Simulation summary

Task: estimate the HSE06 result for neutral v_Te in Cu3SiTe4 in No. 121 (32-atom cell, from the pure elements) (remark: doubtful: it includes the strain energy of another functional's geometry).
Answer: formation energy 1.9 eV